DFT results

| crystal | case | method | remark | result |
|---|---|---|---|---|
| amorphous Al2O3 film surface with an areal OH density of 7.2/nm² | reaction O-[C3H9Si]* + MoO2Cl2 → O-MoOCl2(O[C3H9Si])* at a full inhibitor layer of (dimethylamino)trimethylsilane (bound by SiMe3(NMe2) + H* → SiC3H9* + C2H7N; 2.7 per nm²), less one molecule per cell,, slab cell with a surface area of 1.11 nm² | ωB97M-V//r²SCAN+rVV10 | not checked against measurements; from a constrained structure, not a true saddle; one patch of a glass that a learned potential made; the slab has a lower form | transition-state energy referenced to the reactants at infinite separation 0.22 eV; activation barrier from the adsorbed state 1.65 eV |
| OH-terminated a-WO3 (4.1 OH/nm²) as a model for tungsten native oxide | reaction Ru(PhEt)(Et-chd) → Ru(PhEt)* + Et-chd (Ru(PhEt)(Et-chd) = (1-ethyl-1,4-cyclohexadiene)(ethylbenzene)ruthenium), slab cell with a surface area of 1.46 nm² | r²SCAN+rVV10 | this method missed its lab check on barriers; a lower path may exist; from a constrained structure, not a true saddle; may be too low, as electrons probably enter the slab's coarsely sampled conduction band; one patch of a glass that a learned potential made | transition-state energy referenced to the reactants at infinite separation -0.16 eV |
| amorphous HfO2 film surface with an areal OH density of 6.7/nm² | reaction O-H* + Hf(MeCp)2Me2 → O-Hf(MeCp)2Me* + CH4 (Hf(MeCp)2Me2 = dimethylbis(methylcyclopentadienyl)hafnium) at a full inhibitor layer of butanethiol (bound by BuSH + OH* → C4H9S* + H2O; 3.3 per nm²), less one molecule per cell,, slab cell with a surface area of 1.19 nm² | rev-vdW-DF2//r²SCAN+rVV10 | not checked against measurements; one patch of a glass that a learned potential made | transition-state energy referenced to the reactants at infinite separation -0.33 eV; activation barrier from the adsorbed state 0.50 eV; transition-state energy difference between the inhibited and uninhibited surfaces (inhibited − uninhibited, each at its best site) -0.04 eV; reaction energy from the separated reactants to the adsorbed products -2.42 eV; overall reaction energy, separated reactants to separated products -2.42 eV |
| amorphous Si3N4 with 4.3 NH2 and 4.3 NH per nm² | reaction [C5H7O2]* + RuCpEt(CO)2 → [C5H7O2]Ru(C5H5)Et(CO)* + CO (RuCpEt(CO)2 = dicarbonyl(cyclopentadienyl)(ethyl)ruthenium) at a full inhibitor layer of acetylacetone (enol) (bound by Hacac + NH2* → C5H7O2* + NH3; 3.4 per nm²), 1.16 nm² cell | HSE06-D3(BJ)//r²SCAN+rVV10 | not checked against measurements; an unconfirmed saddle; its edge-sharing tetrahedra may be unusually reactive; one patch of a glass that a learned potential made; the slab has a lower form | transition-state energy referenced to the reactants at infinite separation 1.75 eV; activation barrier from the adsorbed state 2.40 eV |
| BSG (Si30B8O72, B:Si = 4:15) | reaction Si-O + H2O → Si-OH + H-O of one molecule with one Si-O bond, attack at the Si of one SiO4 unit, 1.62 Å bond taken as typical, leaving O shared by 2 Si with a bridging angle of 136° | PBE0-D3(BJ) on r²SCAN+rVV10 geometries | barely checked against measurements; the glass is a bond-switching model; probably about 0.2 eV too low, to judge by coupled cluster on molecules; the highest of 2 saddles | energy of the activated complex relative to the free gas and the bare glass 1.37 eV; reaction barrier measured from the molecule's most stable state beside the bond 1.34 eV |
| amorphous Si2N2O substrate exposing 1.7 NH2, 3.4 OH and 3.4 NH sites per square nanometer | reaction O-H* + MoCl5 → O-MoCl4* + HCl at a full inhibitor layer of (dimethylamino)trimethylsilane (bound by SiMe3(NMe2) + H* → SiC3H9* + C2H7N; 2.5 per nm²), slab cell with a surface area of 1.18 nm² | r²SCAN+rVV10 | not checked against measurements; its edge-sharing tetrahedra may be unusually reactive; one patch of a glass that a learned potential made; the slab has a lower form | transition-state energy referenced to the reactants at infinite separation 1.79 eV; activation barrier from the adsorbed state 2.37 eV; transition-state energy difference between the inhibited and uninhibited surfaces (inhibited − uninhibited, each at its best site) 2.65 eV; reaction energy from the separated reactants to the adsorbed products 1.23 eV; overall reaction energy, separated reactants to separated products 0.93 eV |
| amorphous SiO2 film surface with an areal OH density of 4.1/nm² | reaction O-H* + Hf(NEtMe)4 → O-Hf(NEtMe)3* + HNEtMe (Hf(NEtMe)4 = tetrakis(ethylmethylamido)hafnium) at a full inhibitor layer of butylphosphonic acid (bound by BuPO3H2 + OH* → PC4H10O3* + H2O; 3.4 per nm²), less one molecule per cell,, slab cell with a surface area of 1.45 nm² | HSE06-D3(BJ)//r²SCAN+rVV10 | not checked against measurements; an unconfirmed saddle; one patch of a glass that a learned potential made; the slab has a lower form | transition-state energy referenced to the reactants at infinite separation -0.75 eV; activation barrier from the adsorbed state 0.84 eV |
| amorphous TiO2 film surface with an areal OH density of 4.1/nm² | reaction O-[C5H13O2Si]* + HfCl4 → O-HfCl3* + [C5H13O2Si]Cl* at a full inhibitor layer of trimethoxy(propyl)silane (bound by Si(nPr)(OMe)3 + H* → SiC5H13O2* + CH4O; 2.0 per nm²), less one molecule per cell,, slab cell with a surface area of 1.46 nm² | HSE06-D3(BJ)//r²SCAN+rVV10 | not checked against measurements; one patch of a glass that a learned potential made | transition-state energy referenced to the reactants at infinite separation -0.61 eV; activation barrier from the adsorbed state 1.47 eV |
| pristine (100) surface of TiN | reaction Ru(PhEt)(Et-chd) → Ru(PhEt)* + Et-chd* (Ru(PhEt)(Et-chd) = (1-ethyl-1,4-cyclohexadiene)(ethylbenzene)ruthenium) at a full inhibitor layer of butanal (bound by butanal → C4H7O* + ½ H2; 5.6 per nm²), less one molecule per cell,, slab cell with a surface area of 1.78 nm² | r²SCAN+rVV10 | not checked against measurements; a structure isn't fully relaxed; from a constrained structure, not a true saddle | transition-state energy referenced to the reactants at infinite separation 4.25 eV; activation barrier from the adsorbed state 5.01 eV; transition-state energy difference between the inhibited and uninhibited surfaces (inhibited − uninhibited, each at its best site) 4.15 eV |
| amorphous silicon nitride with 20 at.% incorporated H (SiN:H, simulated as Si44N62H26) | reaction Si-N + CH3OH → Si-OCH3 + H-N of one molecule with one Si-N bond, representative scissile bond of 1.76 Å, attacked Si center 4-fold coordinated by N, departing N 3-fold by Si, angled 120° and 122° from that bond | r²SCAN+rVV10 | barely checked against measurements; the glass is a bond-switching model; probably about 0.2 eV too low, to judge by coupled cluster on molecules; the highest of 2 saddles; the attacked bond doesn't fully break; includes a lasting rearrangement of the glass; a higher saddle may lie on the way | energy of the activated complex relative to the free gas and the bare glass 3.23 eV |
| Si44O66 model of amorphous SiOₓ with x = 1.5 | reaction Si-O + H2O → Si-OH + H-O of one molecule with one Si-O bond, one Si–O–Si linkage of 121° picked for low TS energy, reacting bond 1.65 Å, with 3 O and 1 Si on the attacked Si and 2 Si on the leaving O | rev-vdW-DF2 on r²SCAN+rVV10 geometries | barely checked against measurements; the glass is a bond-switching model; probably about 0.2 eV too low, to judge by coupled cluster on molecules; the highest of 2 saddles | energy of the activated complex relative to the free gas and the bare glass 0.62 eV; reaction barrier measured from the molecule's most stable state beside the bond 1.04 eV |
| amorphous SiO2 with one OH group to six Si (modelled as Si36O75H6) | reaction Si-O + HCl → Si-Cl + H-O of one molecule with one Si-O bond, at one 1.6 Å bond picked as typical, with the attacked Si bonded to 4 O, and the leaving O to 2 Si at an angle of 150° to the bond | r²SCAN on r²SCAN+rVV10 geometries | barely checked against measurements; the glass is a bond-switching model; probably about 0.2 eV too low, to judge by coupled cluster on molecules | energy of the activated complex relative to the free gas and the bare glass 1.94 eV; reaction barrier measured from the molecule's most stable state beside the bond 2.13 eV |
| bare Ru(0001) slab | reaction [C3H8N]* + HfCl4 → Cl* + [C3H8N]HfCl3* at a full inhibitor layer of trimethylamine (bound by NMe3 → C3H8N* + ½ H2; 3.2 per nm²), slab cell with a surface area of 1.57 nm² | r²SCAN+rVV10 | not checked against measurements; the top may be a constrained point on the way into the layer | transition-state energy referenced to the reactants at infinite separation -0.20 eV |
| amorphous Ta2O5 film surface with an areal OH density of 4.7/nm² | reaction O-[C5H13O2Si]* + MoO2Cl2 → O-MoOCl2(O[C5H13O2Si])* at a full inhibitor layer of trimethoxy(propyl)silane (bound by Si(nPr)(OMe)3 + H* → SiC5H13O2* + CH4O; 1.6 per nm²), slab cell with a surface area of 1.27 nm² | rev-vdW-DF2//r²SCAN+rVV10 | not checked against measurements; one patch of a glass that a learned potential made; the slab has a lower form | transition-state energy referenced to the reactants at infinite separation 0.56 eV; activation barrier from the adsorbed state 1.37 eV; reaction energy from the separated reactants to the adsorbed products -0.61 eV |
| (110) face of silicon in which every outermost atom carries one hydrogen atom | reaction Si-H* + SiCl4 → Si-Cl* + SiHCl3, slab cell with a surface area of 1.25 nm² | ωB97M-V//r²SCAN+rVV10 with a CCSD(T) cluster correction | r2SCAN+rVV10 missed its lab check on barriers | transition-state energy referenced to the reactants at infinite separation 1.83 eV |
| a-SiOC (9 at.% C, H-free, Si42C10O64 supercell) | reaction Si-O + HCl → Si-Cl + H-O of one molecule with one Si-O bond, single site chosen for a low-energy transition state: bond length 1.65 Å, Si under attack with 3 O and 1 C neighbors, departing O with 2 Si neighbors and a bond angle of 92° | PBE0-D3(BJ) on r²SCAN+rVV10 geometries | barely checked against measurements; the glass is a bond-switching model; probably about 0.2 eV too low, to judge by coupled cluster on molecules; the highest of 2 saddles | energy of the activated complex relative to the free gas and the bare glass 0.13 eV; reaction barrier measured from the molecule's most stable state beside the bond 0.67 eV |
| bare W(110) slab | reaction Zr(NMe2)4 → C8H23N4Zr* + H* (by C-H scission; Zr(NMe2)4 = tetrakis(dimethylamido)zirconium) at a full inhibitor layer of butanethiol (bound by BuSH → C4H9* + S* + ½ H2; 2.7 per nm²), less one molecule per cell,, slab cell with a surface area of 1.48 nm² | r²SCAN+rVV10 | not checked against measurements; other bonds change too; the top may be a constrained point on the way into the layer | transition-state energy referenced to the reactants at infinite separation -0.96 eV; transition-state energy difference between the inhibited and uninhibited surfaces (inhibited − uninhibited, each at its best site) 2.82 eV |
| otherwise hydrogen-terminated 4H-SiC(000-1) surface with steps one bilayer high | reaction SiH2(g) → SiH2* (addition to dangling bonds; the Si atom bridges the two sites) at two neighbouring atoms of a step's edge (bare Si and bare Si), lateral cell area of 2.62 nm² | HSE06-D3(BJ)//r²SCAN+rVV10 | r2SCAN+rVV10 missed its lab check on barriers; a spin crossing wasn't calculated; a structure isn't fully relaxed; its electronic state is in doubt; the saddle may be that of another motion | apparent barrier referenced to separated reactants -2.91 eV |
| amorphous SiBCN containing 8 atomic percent hydrogen (modeled as Si28B24N54C8H10) | reaction Si-N + NH3 → Si-NH2 + H-N of one molecule with one Si-N bond, mean value for 3 representative bonds | PBE0-D3(BJ) on r²SCAN+rVV10 geometries | barely checked against measurements; the glass is a bond-switching model; this glass's gap and easiest reactions may be those of defects; probably about 0.2 eV too low, to judge by coupled cluster on molecules; many such bonds gave no path; at some sites the attacked bond doesn't fully break | energy of the activated complex relative to the free gas and the bare glass 3.28 eV; reaction barrier measured from the molecule's most stable state beside the bond 2.60 eV |
| clean C54-TiSi2(001) | reaction Ru(chd)(CO)3 → C9H7O3Ru* + H* (by C-H scission; Ru(chd)(CO)3 = tricarbonyl(1,3-cyclohexadiene)ruthenium), slab cell with a surface area of 1.57 nm² | rev-vdW-DF2//r²SCAN+rVV10 | r2SCAN+rVV10 missed its lab check on barriers; the slab has a lower form | transition-state energy referenced to the reactants at infinite separation -2.09 eV |
| model ruthenium native oxide, disordered RuO2 on Ru(0001), OH density 3.8 per nm² | reaction [C4H9S]* + Ru(tmm)(CO)3 → [C4H9S]Ru(tmm)(CO)2* + CO (Ru(tmm)(CO)3 = tricarbonyl(trimethylenemethane)ruthenium) at a full inhibitor layer of butanethiol (bound by BuSH + OH* → C4H9S* + H2O; 3.8 per nm²), slab cell with a surface area of 1.57 nm² | optB88-vdW//r²SCAN+rVV10 | not checked against measurements; its electronic state is in doubt; one patch of a glass that a learned potential made | transition-state energy referenced to the reactants at infinite separation 1.05 eV; activation barrier from the adsorbed state 1.84 eV; reaction energy from the separated reactants to the adsorbed products 0.96 eV; overall reaction energy, separated reactants to separated products 1.10 eV |
| bare Cu(111) slab | reaction HfCp(NMe2)3 → Hf(C5H5)(NMe2)2* + NMe2* (HfCp(NMe2)3 = (cyclopentadienyl)tris(dimethylamido)hafnium) at a full inhibitor layer of acetylacetone (enol) (bound by Hacac → C5H7O2* + ½ H2; 2.7 per nm²), slab cell with a surface area of 1.48 nm² | optB88-vdW//r²SCAN+rVV10 | not checked against measurements; a structure isn't fully relaxed; from a constrained structure, not a true saddle; the inhibitors move aside, over an unknown barrier | transition-state energy referenced to the reactants at infinite separation 1.39 eV; activation barrier from the adsorbed state 2.42 eV; transition-state energy difference between the inhibited and uninhibited surfaces (inhibited − uninhibited, each at its best site) 1.79 eV |
| a-MoO3 surface (4.1 OH nm⁻²) representing the native oxide of molybdenum | reaction O-[C6H11]* + MoO2Cl2 → O-MoOCl2(O[C6H11])* at a full inhibitor layer of 3-hexyne (bound by hexyne + H* → C6H11*; 2.7 per nm²), slab cell with a surface area of 1.46 nm² | r²SCAN+rVV10 | not checked against measurements; one patch of a glass that a learned potential made | transition-state energy referenced to the reactants at infinite separation 0.36 eV; activation barrier from the adsorbed state 1.10 eV; reaction energy from the separated reactants to the adsorbed products -0.91 eV |
| hydrogenated amorphous SiCN with 39 atomic percent hydrogen (simulated as Si36N22C28H54) | reaction Si-C + H2 → Si-H + H-C of one molecule with one Si-C bond, one bond selected for low ETS, r = 1.95 Å, θ(Si–C–X) = 85°/108°/122°, nearest neighbors of attacked Si: 2 N and 2 C, of leaving C: 1 H and 3 Si | r²SCAN+rVV10 | barely checked against measurements; the glass is a bond-switching model; probably about 0.2 eV too low, to judge by coupled cluster on molecules | energy of the activated complex relative to the free gas and the bare glass 1.82 eV; reaction barrier measured from the molecule's most stable state beside the bond 1.96 eV |